DFT results

Sr2CaZn6 (P6/mmm) by r2SCAN -> imaginary dielectric function ε2 (interband only) at 0.5 eV 54, imaginary dielectric function ε2 (interband only) at 0.75 eV 15, imaginary dielectric function ε2 (interband only) at 1 eV 16, imaginary dielectric function ε2 (interband only) at 1.25 eV 17, imaginary dielectric function ε2 (interband only) at 1.5 eV 16, imaginary dielectric function ε2 (interband only) at 2 eV 5.6